| formula | space group | functional | formation enthalpy [eV per atom] |
|---|---|---|---|
| PbSnBi2 | Fm-3m | r2SCAN meta-GGA | 0.2 |
| MgNiAg₄Si₂S₈ | Amm2, no. 38 | PET-OMat-S (machine-learned potential) | -0.5 |